At the DFT-r2SCAN level, LaBi [P4/mmm] (at 4.5 GPa) shows a theoretical band-gap energy of 0.0 eV. Measurements on LaBi (NaCl type, Fm-3m) at ambient pressure find a band gap of 0 eV (a metal, no gap). According to GAM, Ni$_3$Pt$_2$Ru [P3m1] has a net spin moment of 0.4 Bohr magnetons per atom. At the DFT-r2SCAN level, AuInPd$_2$ [P4/mmm] shows a N(E) within ~0.2 eV of E$_F$ of 0.173 states/eV per atom, an average Fermi velocity of 6.327 10⁵ m/s, a G$_H$ of 56.87 GPa, a Hill Young's modulus E$_H$ of 151.9 GPa, an elastic modulus C$_{11}$ of 211.6 GPa and an elastic modulus C$_{12}$ of 118.4 GPa. According to TPSS, ordered AlSb$_{0.5}$P$_{0.5}$ [I$\bar{4}$2d] has a strong optical absorption onset E$_{onset}$ at 10 μm⁻¹ of 2.430 eV, a R(589 nm) of 32.79 %, a 589 nm refractive index of 3.661, an extinction coefficient at 589 nm of 0.254, a 193 nm refractive index of 1.114 and an extinction coefficient at 193 nm of 2.528. At the DFT-HSE06 level, ZrWSe2Te2 [P-3m1] (remark: doubtful: it includes the strain energy of another functional's geometry) shows a ΔH$_f$ of -0.5 eV per atom. At the DFT-PBEsol level, BeLi$_2$Se$_4$Sn [I$\bar{4}$] (P = 1.5 GPa) shows a cell volume per atom of 22 Å^3/atom. At the PET-OMat-S (machine-learned potential) level, Cu$_5$Ir$_2$ [R$\bar{3}$m] shows a cell volume per atom of 13 Å^3/atom. According to DFT-HSE06, CCrHfN [Imma] has a net spin moment of 0.7 Bohr magnetons per atom.